Q: What does PET-OMat-S (machine-learned potential) give for AgCdAlTe₃ (No. 8)?
A: The formation energy is -0.38 eV per atom.